Calculated properties

At the r²SCAN level, AgLi2Mn2SiTe6 in C2 shows a formation enthalpy of -0.5 eV atom⁻¹.

At the r2SCAN+rVV10 level, B12C2Mg in Imma shows a formation enthalpy of -0.2 eV atom⁻¹.

According to r2SCAN+rVV10, Ru3BiSb5 in P21 has a formation enthalpy of -0.2 eV atom⁻¹.

According to r²SCAN, AgCu2S2TaTe2 in Cmm2 has a formation enthalpy of -0.5 eV atom⁻¹.

At the r²SCAN level, AgNbO3 in R3c shows a formation enthalpy of -2.1 eV atom⁻¹.

At the r²SCAN level, BaTiN2 in P4/nmm shows a formation enthalpy of -1.5 eV atom⁻¹.

At the r²SCAN level, In2N3Ti4 in R-3m shows a formation enthalpy of -1.4 eV atom⁻¹.

At the r2SCAN+rVV10 level, VO2F (vanadium dioxide fluoride) in P2_12_12_1 shows a formation enthalpy of -2.6 eV atom⁻¹.

At the r²SCAN level, N2Th2Y in P-3m1 shows a formation enthalpy of -1.3 eV atom⁻¹.

According to r²SCAN, C12Hf19Te5 in P2/m has a formation enthalpy of -0.9 eV atom⁻¹.

According to HSE06, calcite-type chromium(III) borate has a formation enthalpy of -2.5 eV atom⁻¹.

At the r2SCAN+rVV10 level, Mo2O11Ta2 in C2/m shows a formation enthalpy of -2.5 eV atom⁻¹.